With TASK, we obtain for Hf<sub>2</sub>SnSiO<sub>8</sub> in I-4m2 (remark: doubtful) a hole eff. mass (directional harmonic avg.) of 1.600 m_e.

With DFT-LDA, we obtain for KLiTaNbS<sub>6</sub> in R3 a hole eff. mass (directional harmonic avg.) of 1.042 m_e.

Calculations on SnSiO<sub>4</sub> in Cc with r2SCAN meta-GGA (remark: doubtful) yield a hole eff. mass (directional harmonic avg.) of 3.785 m_e.

Calculations on CdZnTe2 in R3m (+2% biaxial strain in the (0001) plane) with DFT-LDA yield a hole eff. mass (directional harmonic avg.) of 0.558 m_e, a total energy per atom referenced to zero strain of 6.562 meV per atom and a ⟨σ<sub>∥</sub>⟩ (tension positive) of 1.683 GPa.